crystal; symmetry; case; method; heat of formation [eV atom⁻¹]
Sr₁₆Hf₇PoO₃₂; P1̄; no spin; PBE0; -3.11
MnP-type WP; Pnma; -; HSE06; -0.42
ordered W₀.₅Mo₀.₅Se₂; Pmma; -; HSE06+D3; -0.69
Sc₅Ti₄N₆; P1̄; -; r2SCAN; -1.69
Ac4CdP4Te; P3m1; -; r2SCAN; -1.49
Ba2BiZnO6; Fm-3m; -; r2SCAN; -1.90
LiNi₆Ga₅O₁₆; C2; -; r2SCAN; -1.62
Ba₁₆HgPt₇O₂₄; P1̄; no spin; HSE06; -2.02
LiY₂I₃; I4/mmm; -; r2SCAN; -1.12
Be₁₅PtSe₁₆; C2/m; -; r2SCANh; -0.45
Bi₃AlO₆; P1; -; r2SCANh; -1.72
SrPtZn; P6₃/mmc; -; r2SCAN; -0.78